First-principles data

According to r2SCAN+rVV10, cubic SrPd2(110) on cubic ZnTe(110) has a smallest cross-interface atomic separation of 2.57 angstrom and an interfacial dipole energy of -0.72 eV. According to a dielectric-dependent hybrid+SOC, the interface of YSc0.5Al0.5O3 with KTaO3 (substrate: SrTiO3(001)) has a ΔE_v (YSc0.5Al0.5O3 relative to KTaO3) of 0.059 eV, a calculated E_g(YSc0.5Al0.5O3) of 6.756 eV and a calculated E_g(KTaO3) of 3.854 eV. According to r2SCAN+rVV10 with HSE06 band edges, a film of hexagonal Ti2AlC(0001) on tetragonal Ga2AsP(112) [zincblende (110)] (remark: this method failed a lab check: a barrier's change between two metals on one substrate) has an electron Schottky barrier of 0.86 eV and a hole Schottky barrier of 0.90 eV. According to r2SCAN+rVV10, R-3c Zr3O(0001) on P63/mmc WS2(0001) (remark: this method failed a lab check: work of separation) has a work of separation W_sep of 2.39 J m⁻². According to r2SCAN+rVV10 with HSE06 band edges, Pbca HfO2(001) on Ia-3 Sc2O3(100) has a ΔE_v (HfO2 relative to Sc2O3) of -0.70 eV and a ΔE_c (HfO2 relative to Sc2O3) of -0.37 eV. At the DFT (r2SCAN) level, a Ni3Sn4/SiGe(100) Schottky contact shows an energy per unit interface area of 0.73 J m⁻². According to r2SCAN+rVV10, Pd(001) on ReB2(10−10) has a metal–substrate distance of 1.88 angstrom. At the r2SCAN+rVV10 with dielectric-dependent hybrid r2SCAN band edges level, a B3 BeTe(110)/tetragonal CuInS2(110) stack (remark: this method missed its lab check) shows a ΔE_c (BeTe relative to CuInS2) of 1.86 eV.